Simulation summary

Task: estimate the DFT-r2SCAN result for Li<sub>3</sub>TlF<sub>6</sub> in No. 165.
Answer: ε(0) 8.5

Task: estimate the DFT-HSE06 result for TlGeIBr<sub>2</sub> in No. 8.
Answer: computed lowest direct bandgap 1.08 eV and computed fundamental gap including spin–orbit effects 0.99 eV

Task: estimate the DFT-r2SCAN result for Mg<sub>3</sub>Pd<sub>2</sub>AgH<sub>3</sub> in No. 47.
Answer: mass per unit volume 5.93 g/cm3, E<sub>hull</sub> (compound itself excluded from the hull) 77 meV atom⁻¹, cohesive energy (E<sub>coh</sub>) 2.91 eV per atom and density of states at the Fermi level 0.19 per eV per atom

Q: What does DFT-r2SCAN give for Zr<sub>2</sub>AsN in No. 194?
A: The magnetic moment per atom is 0.00 μB/atom.

Q: What does DFT-PBEsol give for MgZnGa in No. 44?
A: The computed electronic band gap is 0.00 eV.

Task: estimate the DFT-r2SCAN result for BaNb<sub>2</sub>O<sub>4</sub> in No. 57.
Answer: mass per unit volume 6.42 g/cm3, E<sub>hull</sub> (compound itself excluded from the hull) 44 meV atom⁻¹ and cohesive energy (E<sub>coh</sub>) 6.60 eV per atom

Task: estimate the r2SCAN+rVV10 result for BaAuSnSb in Cmcm.
Answer: atomic volume 29.2 Å³ per atom

Q: What does r2SCAN+D4 give for tetragonal zircon bismuth vanadium tetraoxide?
A: The ground-state exciton binding energy including lattice screening is 0.0630 eV, the radius of the lowest excitonic state with phonon screening is 5.2 Å, the relative reduction in the lowest exciton's binding energy due to phonon screening is 80 % and the phonon energy at which the cumulative ionic screening reaches 90% of its total is 114 meV.

Task: estimate the r2SCAN, of the electrons alone, at long wavelengths result for calcium orthosilicate (Ca<sub>2</sub>SiO<sub>4</sub>) in No. 33.
Answer: n 1.727 and Δn 0.012
As measured, Ca2SiO4 (larnite) has a refractive index of 1.715 (at 589 nm, single tabulated value). As measured, Ca2SiO4 (larnite, P21/c) has a size of the birefringence of 0.023 (at 589 nm).

Task: estimate the DFT-HSE06 result for Cs<sub>2</sub>Sn<sub>2</sub>O<sub>3</sub> in No. 199.
Answer: computed lowest direct bandgap 2.15 eV

Task: estimate the DFT-r2SCAN result for Re<sub>2</sub>RuB in No. 12.
Answer: ΔE<sub>f</sub> -0.21 eV per atom

Q: What does DFT-HSE06 give for SnGeO<sub>3</sub> in No. 148?
A: The atomic volume is 16.2 Å³ per atom.

Task: estimate the DFT-HSE06 result for Ca<sub>2</sub>LuAgSe<sub>4</sub> in No. 65.
Answer: computed lowest direct bandgap 3.01 eV

Q: What does r2SCAN+rVV10, from the optical spectrum give for Ba<sub>3</sub>Pt<sub>2</sub>Sb<sub>2</sub> in No. 166?
A: The plasma frequency of the Drude term is 2.78 eV.

Q: What does DFT-r2SCAN give for LaOs<sub>3</sub>Al<sub>2</sub> in No. 191?
A: The computed electronic band gap is 0.00 eV.

Q: What does the Bethe-Salpeter equation (on r2SCAN's bands) give for MgGaCl3 in R-3?
A: The S<sub>1</sub> exciton binding energy (BSE) is 0.906 eV, the energy offset ΔE of the lowest optically bright exciton from the lowest singlet state is 0.000 meV, the energy of the first non-dark singlet exciton relative to the lowest singlet is 0.000 meV, the total oscillator strength of the first bright excitonic transition is 5.28 per nm³, the first bright exciton's oscillator strength in its most strongly absorbed polarisation is 7.9 per nm³ and the E(S<sub>1</sub>) − E(T<sub>1</sub>) is 965.9 meV.

Task: estimate the DFT-HSE06 result for MoSI in No. 216.
Answer: computed lowest direct bandgap 1.89 eV

Q: What does phonons alone in PBEsol, at 300 K give for Ni<sub>3</sub>CdInS<sub>2</sub> in No. 166?
A: The electronic mean free path ℓ at T = 300 K is 9.2 nm.

Task: estimate the r2SCAN+rVV10 result for CaAl4O7 in C2/c.
Answer: mass per unit volume 2.92 g/cm3, E<sub>hull</sub> (compound itself excluded from the hull) 29 meV atom⁻¹ and cohesive energy (E<sub>coh</sub>) 6.44 eV per atom
In experiments on it, the density is 2.92 g/cm³ (monoclinic).

Q: What does r2SCAN+rVV10 give for Hg2O in P-3m1?
A: The width of the spectral range with hyperbolic behavior is 0.00 eV, the chroma C* is 6, the lightness in CIE L*a*b* colour space is 71, the CIE a* is 0.00, the b* color value (+ yellow, − blue) is -6 and the smallest principal value of ħω_p is 3.53 eV.

Task: estimate the r2SCAN+rVV10 result for NiTiTe<sub>5</sub> in No. 63 (NM calculation).
Answer: ΔE<sub>f</sub> -0.41 eV per atom

Q: What does PBEsol, for the best-conducting or the mean polarisation give for Y<sub>2</sub>NiTe<sub>6</sub> in No. 38 (wavelength: 633, thickness: 10)?
A: The lowest plasmon energy for the most conductive or the average polarisation is 16.32 eV.

Q: What does DFT-r2SCAN give for NaAlB<sub>2</sub>O<sub>5</sub> in No. 1?
A: The high-frequency dielectric constant is 2.49.

Task: estimate the r2SCAN with independent particles and HSE06's gap, where absorption reaches 1 per μm result for Rb<sub>3</sub>SnP<sub>3</sub>S<sub>8</sub> in No. 63 (remark: by direct transitions alone, 0.41 eV above the indirect gap).
Answer: photon energy at α = 1 × 10⁴ cm⁻¹ 2.53 eV